{"compound": "B2 Li1 Na1 O4", "space_group": "R3", "method": "r²SCAN", "formation energy per atom [eV/atom]": -2.4}
{"compound": "O3-NaCrO2", "space_group": "R-3m", "experimental value": "formation enthalpy -876.5 kJ/mol, or -2.271 eV/atom (hexagonal, 298 K)", "method": "r2SCAN+U", "formation energy per atom [eV/atom]": -2.3}
{"compound": "Mo1 O6 Sc2", "space_group": "C2", "method": "r2SCAN+rVV10", "formation energy per atom [eV/atom]": -3.0}
{"compound": "Ir1 Zr3", "space_group": "I-42m", "method": "r2SCAN+rVV10", "formation energy per atom [eV/atom]": -0.6}
{"compound": "F3 Ge1", "space_group": "P2_1/c", "method": "r²SCAN", "formation energy per atom [eV/atom]": -2.4}
{"compound": "Sb1 Sn1", "space_group": "R3m", "method": "r2SCAN+rVV10", "formation energy per atom [eV/atom]": 0.0}
{"compound": "Re4Os2PdC", "space_group": "P-6m2", "method": "r²SCAN", "formation energy per atom [eV/atom]": 0.0}
{"compound": "B1 Ca1 La1 O4", "space_group": "R32", "method": "r²SCAN", "formation energy per atom [eV/atom]": -3.3}
{"compound": "Bi1 Cu1 O2", "space_group": "R-3m", "method": "HSE06", "formation energy per atom [eV/atom]": -0.8}
{"compound": "Br1 Cs1 I6 Rb2", "space_group": "Cm", "method": "r2SCAN+rVV10", "formation energy per atom [eV/atom]": -1.1}
{"compound": "Ag1 Al1 Mg1", "space_group": "Imma", "method": "r²SCAN", "formation energy per atom [eV/atom]": -0.1}
{"compound": "H3 Rh1 Sc1", "space_group": "Imma", "method": "r²SCAN", "formation energy per atom [eV/atom]": -0.5}
{"compound": "Ba4 K1 Nb3 S12", "space_group": "P-1", "method": "r2SCAN+rVV10", "formation energy per atom [eV/atom]": -1.7}
{"compound": "h-BN", "experimental value": "formation enthalpy -252.5 kJ/mol (hexagonal, 298 K)", "method": "rev-vdW-DF2", "formation energy per atom [eV/atom]": -1.3}
{"compound": "Ba2 O6 P1 Y1", "space_group": "Fm-3m", "method": "r2SCAN+rVV10", "formation energy per atom [eV/atom]": -3.1}
{"compound": "Al1 Ir1 O4", "space_group": "Cmmm", "method": "r²SCAN", "formation energy per atom [eV/atom]": -1.8}
{"compound": "Cl2 O2 W1", "space_group": "Pmc2_1", "experimental value": "Cl2 O2 W1 (phase not stated): formation enthalpy -1.64 eV/atom (single crystal)", "method": "r2SCAN+rVV10", "formation energy per atom [eV/atom]": -1.8}
{"compound": "SrBi2Po4", "space_group": "R-3m", "method": "r2SCAN+rVV10", "formation energy per atom [eV/atom]": -0.6}
{"compound": "Br10 La6 Pt1", "space_group": "P-1", "method": "r2SCAN+rVV10", "formation energy per atom [eV/atom]": -2.0}
{"compound": "Cs2TlBiCl6", "space_group": "Fm-3m", "method": "r2SCAN+rVV10", "formation energy per atom [eV/atom]": -1.7}
{"compound": "Ge2 Pt1", "space_group": "Fm-3m", "method": "PBEsol", "formation energy per atom [eV/atom]": -0.4}
{"compound": "BaMg2P2", "space_group": "I4/mmm", "method": "r²SCAN", "formation energy per atom [eV/atom]": -1.1}
{"compound": "Cl3 Nb1 S1", "space_group": "Cm", "method": "r2SCAN+D4", "formation energy per atom [eV/atom]": -1.4}
{"compound": "Sr1 Zn5", "space_group": "P6/mmm", "method": "r2SCAN+rVV10", "formation energy per atom [eV/atom]": -0.2}
{"compound": "F1 In1 N2 O6", "space_group": "C2/m", "method": "r2SCAN+rVV10", "formation energy per atom [eV/atom]": -0.8}
{"compound": "Be3 F9 K1 Zn1", "space_group": "P-6c2", "method": "r²SCAN", "formation energy per atom [eV/atom]": -3.3}
{"compound": "Cs2 S1 Se1 Te1", "space_group": "Cm", "method": "r2SCAN+rVV10", "formation energy per atom [eV/atom]": -1.0}
{"compound": "H6 Ru1 Sr1 Zn1", "space_group": "F-43m", "method": "r²SCAN", "formation energy per atom [eV/atom]": -0.3}
{"compound": "Al1 F5 Li2", "space_group": "C2/m", "method": "r²SCAN", "formation energy per atom [eV/atom]": -3.5}
{"compound": "Ag1 Pd2 Ra2", "space_group": "Immm", "method": "r2SCAN+rVV10", "formation energy per atom [eV/atom]": -0.4}
{"compound": "Bi3 F18 Rb4 Tl5", "space_group": "P3", "method": "PBEsol", "formation energy per atom [eV/atom]": -2.3}
{"compound": "Ca3 K2 O10 Si3", "space_group": "C2/c", "method": "r²SCAN", "formation energy per atom [eV/atom]": -3.1}